r2SCAN run on hexagonal Hf4AlN3 in P63/mmc, Si_i defect finished: Si binding energy (one added atom) = -0.64 eV, ΔV_rel(Si_i) = 5.4 Å³, change in total cell magnetisation on addition of one silicon atom = 0.00 Bohr magnetons
r2SCAN run on triclinic Hf7SiO16 in P1, Si_i defect (remark: with the framework broken) finished: Si binding energy (one added atom) = -4.17 eV
r2SCAN run on cubic Ga2Ti3N in P4132, Si_i defect finished: Si binding energy (one added atom) = -4.38 eV, ΔV_rel(Si_i) = 19.3 Å³, change in total cell magnetisation on addition of one silicon atom = 0.00 Bohr magnetons
r2SCAN run on tetragonal Zr4MgN5 in I4/m, Si_i defect (remark: with one N atom pushed out of its site) finished: Si binding energy (one added atom) = -7.17 eV, ΔV_rel(Si_i) = 23.5 Å³
r2SCAN run on orthorhombic Ga6Ba5O14 in Cmc21, Si_i defect (remark: with the framework broken) finished: Si binding energy (one added atom) = -0.99 eV
r2SCAN run on Hf4N3 in R3m, interstitial Si finished: Si binding energy (one added atom) = -1.03 eV, ΔV_rel(Si_i) = 16.8 Å³, change in total cell magnetisation on addition of one silicon atom = -4.71 Bohr magnetons
r2SCAN run on tetragonal Fe2RbP2 in I4/mmm, Si_i defect (remark: may include the filling of a band) finished: Si binding energy (one added atom) = -2.55 eV
r2SCAN run on rhombohedral Ti2HfC2 in R-3m, Si_i defect finished: Si binding energy (one added atom) = 0.78 eV, ΔV_rel(Si_i) = 11.8 Å³, change in total cell magnetisation on addition of one silicon atom = 1.49 Bohr magnetons
r2SCAN run on orthorhombic InMg2SbN4 in Pmn21, Si_i defect (remark: with the framework broken) finished: Si binding energy (one added atom) = -3.02 eV
r2SCAN run on rhombohedral HfSc4N4 in R-3m, Si_i defect finished: Si binding energy (one added atom) = -0.07 eV, ΔV_rel(Si_i) = 19.7 Å³, change in total cell magnetisation on addition of one silicon atom = 0.00 Bohr magnetons